First-principles data

* amorphous oxide with a metal composition of In:Ga:Zn = 5:1:6, Zn atom (bonded to 4 O; 3.75 Å from the defect) at an O vacancy holding two H (charge +2; as one H on metal and a hydroxyl; the missing O was bonded to 2 In and 1 Ga; nearest metals Ga at 1.8 Å, In at 2.3 Å, In at 2.4 Å, Zn at 3.4 Å and Zn at 3.7 Å): HSE06 on r2SCAN geometries (remark: such values missed their lab check; a learned potential made the glass) C_Q(⁶⁷Zn) 20.6 MHz
* amorphous Ga-Zn-O with Ga:Zn = 1:1, Zn atom (bonded to 4 O; 3.83 Å from the defect) at interstitial H (charge +1; as a hydroxyl; nearest metals Ga at 2.4 Å, Zn at 2.6 Å, Ga at 2.7 Å, Zn at 2.9 Å and Ga at 3.1 Å): r2SCAN meta-GGA (remark: not checked against measurements; a learned potential made the glass; without the cell's charged background, about 0.2 eV higher per unit of positive charge; with the core hole its sign may differ) initial-state Zn 1s core-level shift (CLS) from the mean Zn binding energy in the defect-free film 0.01 eV, initial-state Zn 1s core-level shift (CLS) from the same atom's binding energy in the pristine structure 0.12 eV
* beta-Ga2O3, complex of substitutional Ca on the Ga site and substitutional In on the Ga site, charge 0, spin 1/2, on the Ga site with 6 O at a mean 2.00 Å and the Ga site with 6 O at a mean 2.00 Å, about C1 symmetry, nucleus: Ga with 4 O at 1.81 to 1.90 Å, 1.9 Å from the atom with the most spin: HSE06 hybrid DFT ⁶⁹Ga quadrupolar coupling constant C_Q 36.2 MHz, EFG asymmetry (V_xx − V_yy)/V_zz 0.19, Voronoi spin population of the atom -0.005 electrons, PAW-sphere s spin population of the atom -0.004 electrons, PAW-sphere p spin population of the atom -0.009 electrons, atomic d spin population ρ_d (PAW sphere) 0.006 electrons
* amorphous oxide with a metal composition of In:Ga:Zn = 1:1:2, H on metal at interstitial H (charge -1): r2SCAN meta-GGA (remark: such values missed their lab check, which had only other elements; a learned potential made the glass; some sites include a lasting rearrangement of the glass; most sites probably have a lower form) magnitude of the ²H quadrupole coupling constant C_Q (e²qQ/h), mean of 10 sites bonded to 1 In and 1 Zn 0.062 MHz, mean magnitude of the nuclear quadrupole coupling constant C_Q of ²H over the 7 sites bonded to 2 Zn 0.044 MHz
* monoclinic O2Zr, substitutional Sn on the Zr site, charge -1, spin 1/2, about C1 symmetry, nucleus: O with 3 Zr at 2.11 to 2.23 Å and 1 Sn at 2.37 Å, 2.37 Å from the atom with the most spin: HSE06 hybrid DFT (remark: this charge is never the stable one) PAW-sphere p spin population of the atom 0.024 electrons
* O_i near the a-HfO2/a-Al2O3 interface, 0.9 Å inside a-Al2O3 from interface 2, coordinated by 2 O (q = +2) or by 2 Al and 2 Hf (q = -2): HISS (remark: one site in one model; a metastable level in HSE06; the glass itself may hold the carrier; the defect moves or rebonds away from this site; not converged with the cell's size; its depth differs with its charge; the same calculation in HSE06 missed its lab check) (+1/0) charge transition level above the VBM of amorphous HfO2 0.78 eV
* 4H-CSi, substitutional Au on the Si site, 4H polytype, charge -3, on the Si site with 4 C at 1.89 to 1.90 Å, atom: C with 3 Si at 1.80 Å and 1 Au at 2.18 Å, 2.2 Å from the defect: r2SCAN ΔSCF (remark: such values missed their lab check) C 1s core-level shift relative to the same site in the perfect crystal -2.21 eV, C 1s core-level shift with respect to the site-averaged pristine bulk value -2.23 eV, C 1s BE shift due to initial-state effects, relative to the same lattice site in the pristine bulk -2.00 eV, final-state contribution to the C 1s core-level shift relative to the same site in the perfect crystal -0.21 eV
* NH2(ads) on Cl-precovered Mo(321) with an Cl areal density of 7.2 × 10^14 cm⁻², lateral cell area: 1.11 nm²: optB88-vdW//rev-vdW-DF2 (remark: the same calculation in rev-vdW-DF2 missed its lab check on clean surfaces) ΔE_form (ref. NH3(g) and H2(g)) -1.29 eV, adsorption energy difference from the bare surface (positive if weaker) 0.46 eV
* cubic AsB, substitutional Pd on the B site: r2SCAN meta-GGA QTAIM charge of the Pd atom with the defect in the +1 charge state -0.23 e, QTAIM charge of the Pd atom with the defect in the 0 charge state -0.31 e, QTAIM charge of the Pd atom with the defect in the -1 charge state -0.40 e
* NiSi (Pnma), structure type MnP, lattice parameters b < a < c, loaded normal to (001) under uniaxial strain conditions, zero lateral strain: r2SCAN meta-GGA (remark: past the first instability in r2SCAN) volume change at 12% tensile strain 12.0 %, volume change at 15% tensile strain 15.0 %, volume change at 18% tensile strain 18.0 %, volume change at 18.8% tensile strain 18.7 %, volume change at 19.5% tensile strain 19.5 %
* C (Fd-3m), complex of a substitutional Mg dopant and a substitutional Sn dopant, charge -1, spin 1/2, about C1 symmetry, nucleus: C with 4 C at 1.45 to 1.65 Å and 1 Mg at 1.84 Å, 3.07 Å from the atom with the most spin: HSE06 hybrid DFT A(¹³C) principal value (smallest in magnitude) -13.2 MHz, A(¹³C) principal value (second largest in magnitude) -17.5 MHz, largest-magnitude principal value of the ¹³C hyperfine tensor -18.5 MHz, part of the ¹³C hyperfine constant a_iso due to core-electron spin polarization 0.59 MHz
* pristine TiN(100), C atom (in C11H10Co2O5; bonded to O and Co; one of 4 alike) of the adsorbed product of the step CCTBA → CO* + C11H10Co2O5* (CCTBA dissociates at its Co-C bond), areal coverage of 0.86 per square nanometer: r2SCAN ΔSCF on r2SCAN+rVV10 geometries (remark: not checked against measurements; the product may have lower forms) core-level C 1s binding-energy shift (relative to C bonded to O and Co in gaseous CCTBA, a mean over 6 such atoms, after adding the adsorbate-free surface's work function) -4.43 eV, initial-state part of the C 1s shift (relative to C bonded to O and Co in gaseous CCTBA, a mean over 6 such atoms, after adding the adsorbate-free surface's work function) -1.73 eV, final-state (screening) part of the C 1s shift (relative to C bonded to O and Co in gaseous CCTBA, a mean over 6 such atoms, after adding the adsorbate-free surface's work function) -2.70 eV
* amorphous oxide with a metal composition of In:Ga:Zn = 1:4:1, O atom (bonded to 2 Ga and 2 Zn; 3.67 Å from the defect) at an O vacancy (charge 0; the missing O was bonded to 3 Ga and 1 Zn; nearest metals Ga at 1.4 Å, Ga at 1.8 Å, Ga at 2.4 Å, Zn at 2.5 Å and Ga at 3.7 Å): r2SCAN meta-GGA (remark: such values missed their lab check; a learned potential made the glass) ¹⁷O quadrupole coupling C_Q (eQV_zz/h) -2.25 MHz, electric-field-gradient (EFG) asymmetry η 0.34
* Mg_Pd substitutional defect in amorphous Pd80Si20, average over sites: RPBE on r2SCAN geometries (remark: not checked against measurements; a learned potential made the glass) formation energy of the substitutional atom, bulk Mg and Pd references -0.78 eV
* reaction Si(OH)3-SiH2SiH3 + F⁻ (Si-Si cleavage, aqueous, Si cluster model), explicit solvation by 3 further H2O, 1 mol dm⁻³ etchant, by an associative mechanism: DLPNO-CCSD(T)/CBS//B3LYP-D4 plus ωB97M-V/SMD solvation (remark: this method missed its lab check) overall free-energy barrier ΔG‡ (25 °C, largest climb from the reactants or any earlier minimum) 47.8 kJ/mol, per-bond log10 TST rate (rate in s⁻¹) for 1 M etchant at T = 25 °C 4.4
* CTi (210) (Fm-3m), 4.33 × 9.68 Å² cell, 15.5 Å slab cleaved along a stepped path: r2SCAN meta-GGA (remark: may depend on the slab's thickness) WF (the lower of its 2 distinct values) 3.41 eV, WF (the higher of its 2 distinct values) 3.46 eV
* bare Cu(100) slab, O atom (bonded to 4 Cu of the surface) of adsorbed atomic O, areal coverage of 0.99 per square nanometer: RPBE ΔSCF on r2SCAN+rVV10 geometries (remark: not checked against measurements) XPS chemical shift of O 1s vs. O bonded to 2 H in H2O(g) (adsorbate-free surface work function added) -6.16 eV
* Ta hopping along the Rh/TiN coincidence interface (Rh(111) ∥ TiN(111), Ti-terminated), 16:13 coincidence cell, rotation angle 13.9°, TiN strained by -0.4% and -0.4%: RPBE (remark: the same calculation in r2SCAN missed its lab check; an idealized interface; metastable, as the host can rebuild around the defect) energy of the Ta–vacancy pair on the Rh lattice sites above the Ta ground-state configuration there 1.24 eV
* Si interstitial near the SiO2/Si3N4 interface, depth 0.5 Å in amorphous SiO2 measured from interface 1, bonds to 1 N and 3 O in the +2 charge state and to 1 O and 1 Si in the -1 state: r2SCAN meta-GGA (remark: one site in one model; shallow levels aren't counted; includes a wider rearrangement of the stack; probably a metastable form; the defect moves or rebonds away from this site) stable charge state at the a-Si3N4 VBM 2 e
* Si-Br cleavage in Si(SiH3)3-Br by F⁻ (halogen-etched Si cluster model, aqueous), explicit solvation by 4 further H2O, 1 mol dm⁻³ etchant, by an associative mechanism: ωB97M-V/SMD//B3LYP-D4 (remark: this method missed its lab check; rough, as its top isn't a saddle) gas-phase electronic contribution to the activation free energy at 25 °C -66.6 kJ/mol, solvation part of ΔG_act (continuum model, T = 25 °C) 34.1 kJ/mol, zero-point component ΔE_ZPE of the Gibbs activation energy at 25 °C 4.0 kJ/mol, thermal enthalpy term ΔH‡_therm of the Gibbs energy of activation at 25 °C 4.1 kJ/mol, −TΔS‡ at 25 °C 46.6 kJ/mol
* wet-etch step in which H3PO4 in water breaks the Si-O bond of the SiO2 cluster model Si(OSiH3)(OH)2-OSiH3, 1 additional explicit water molecule(s), 1 M etchant, competing associative route other than the lowest path found: PBE0-D3(BJ)/SMD//B3LYP-D4 (remark: this method missed its lab check; a structure keeps a stray imaginary mode) overall free-energy barrier ΔG‡ (25 °C, largest climb from the reactants or any earlier minimum) 81.0 kJ/mol
* amorphous In-Zn-O with In:Zn = 5:1, O atom (bonded to 4 In; 2.70 Å from the defect) at interstitial H (charge -1; as H on metal; nearest metals In at 1.8 Å, In at 2.2 Å, In at 2.8 Å, In at 3.0 Å and In at 3.3 Å): r2SCAN meta-GGA (remark: such values missed their lab check; a learned potential made the glass; the structure isn't a minimum in HSE06; usually not the lowest form at this charge) ¹⁷O quadrupole coupling C_Q (eQV_zz/h) 1.81 MHz, electric-field-gradient (EFG) asymmetry η 0.26
* amorphous In-Zn-O with In:Zn = 2:1, In atom (bonded to 4 O; to 5 O without the defect; 2.37 Å from the defect) at an O vacancy (charge +2; the missing O was bonded to 4 In; nearest metals In at 2.4 Å, In at 2.5 Å, In at 2.5 Å, In at 2.7 Å and Zn at 3.5 Å): HSE06 on r2SCAN geometries (remark: such values missed their lab check, which had only other elements; a learned potential made the glass) ¹¹⁵In NQCC (C_Q) 181 MHz
* GaInO4Zn (P2/m), substitutional W on the Ga site, Ga and Zn ordered in rows, charge +1, spin 1, about Cs symmetry, nucleus: Ga with 5 O at 1.86 to 2.17 Å, 3.36 Å from the atom with the most spin, mean of 2 alike: HSE06 hybrid DFT (remark: the isotropic part lacks core polarization) ⁶⁹Ga principal hyperfine coupling constant (smallest in magnitude) 12.8 MHz, gallium-69 hyperfine parameter along the principal axis of second-strongest coupling 13.5 MHz, principal value of A(⁶⁹Ga) with the greatest magnitude 14.9 MHz
* CH3OH* → CH3O* + H* step on the (0001) facet of Ru precovered with 1.3 COD per nm², 1.59 nm² cell, cod: 1,5-cyclooctadiene: rev-vdW-DF2 (remark: this method missed its lab check on clean surfaces' barriers; the clean surface's cell may differ in width) ΔE_a,app (covered − clean), with gas-phase reference states -0.04 eV
* F⁻ attack on a Ga(OH)F(H2O)-NHGa(OH)2(H2O) cluster representing GaN with Ga–N bond rupture in aqueous medium, explicit solvation by 3 further H2O, 1 mol dm⁻³ etchant, mechanism in which the metal first coordinates the new ligand: ωB97M-V/C-PCM//B3LYP-D4 (remark: this method missed its lab check; includes the metal's uptake of water; the metal may hold too few waters; forms with a further bridge, which can be much lower, were left out) Gibbs energy change ΔG for forming the prereaction complex from the separated reactants at 25 °C 0.2 kJ/mol, free energy of the Ga–F bond-forming transition state TS1 relative to the isolated reactants at 25 °C 12.8 kJ/mol, G(intermediate) − G(separated reactants) at 25 °C (bond intact, new non-aqua ligand on the metal) -21.8 kJ/mol, G(TS2) − G(separated reactants) for the Ga–N bond-breaking step at 25 °C 18.0 kJ/mol, Gibbs free energy change from the separated reactants to the product complex at 25 °C -40.1 kJ/mol
* Si(111) with a monolayer of H (one on each outermost Si atom), etch step (*Si)3SiH + OH(g) → (*Si)3Si• + H2O(g) (OH• taking H), 1.15 nm² slab model: RPBE//r2SCAN+rVV10 (remark: r2SCAN+rVV10 missed its lab check on barriers; a lower path may exist; no saddle was found; semilocal DFT tends to lower or remove radicals' barriers) effective activation energy E_a,eff (largest rise from any state to any subsequent state, desorption included) 0.00 eV
* a-Al2O3/a-InGaZn4O7 stack, In atom (bonded to 5 O at 2.07 to 2.25 Å; bonded to the added O; 0.6 Å into the amorphous InGaZn4O7 from the interface) at interstitial O (charge -2; 2.2 Å into the amorphous InGaZn4O7 from the interface) in a stack: HSE06 ΔSCF (remark: atoms' shifts narrowly missed their lab check; one small model of the interface; includes a wider rearrangement of the stack) In 3d core-level shift relative to the same atom in the defect-free structure -0.89 eV
* Mg on Nb's site in amorphous Ni60Nb40, mean over sites: RPBE on r2SCAN geometries (remark: not checked against measurements; a learned potential made the glass; only 2 sites gave a value; sites were chosen for an easy hop of the host's atom) vacancy binding energy, E_b, with a neighbouring Nb vacancy (positive if attractive) 0.04 eV, E_m into a neighbouring V_Nb 0.37 eV
* amorphous Ga-Zn-O with Ga:Zn = 1:5, O atom (neighbours Zn at 1.94 Å (which has 4 O), Zn at 2.02 Å (4 O), Zn at 2.07 Å (4 O), Zn at 2.10 Å (4 O), Zn at 2.28 Å (5 O); 2.67 Å from the defect) at interstitial H (charge -1; as H on metal; nearest metals Zn at 1.7 Å, Zn at 1.8 Å, Zn at 2.8 Å, Zn at 3.3 Å and Zn at 3.4 Å): LAK on r2SCAN geometries (remark: such values missed their lab check; a learned potential made the glass; usually not the lowest form at this charge) ¹⁷O quadrupole coupling C_Q (eQV_zz/h) 1.42 MHz, electric-field-gradient (EFG) asymmetry η 0.56
* Hf on Si's site near the interface of pseudomorphic Si0.75Ge0.25 on Si(001), 2.0 Å into the Si from interface 1, at a site bonded to 4 Si, Fermi level at the VBM of Si0.75Ge0.25, against hcp Hf and Si: HSE06 hybrid DFT (remark: one site in one model; includes a wider rearrangement of the stack; a hybrid's energy for a metal is a doubtful reference; not checked against measurements) ΔE_f, charge state +2 3.05 eV
* Rh(CH2CHCH2)(CO)2(ad) → Rh(CH2CHCH)(CO)2(ad) + H(ad) on Al/Rh-terminated RhAl(110) precovered with CH3CH(CH2)CH3 at 2.0 × 10¹⁴ cm⁻², lateral cell area: 1.01 nm²: harmonic transition-state theory on optB88-vdW//rev-vdW-DF2 (remark: the same calculation in rev-vdW-DF2 missed its lab check on clean surfaces' barriers; the layer rearranges into a higher form than its reference, and a lower one may exist; the barrier may be too high, as the path starts above the reactants' lowest state; may be too fast, as any rise to the separated fragments isn't counted) log10(k_1/s⁻¹), forward step, T = 200 °C 3.6, log10(k_1/s⁻¹), forward step, T = 300 °C 5.4, log10(k_1/s⁻¹), forward step, T = 400 °C 6.6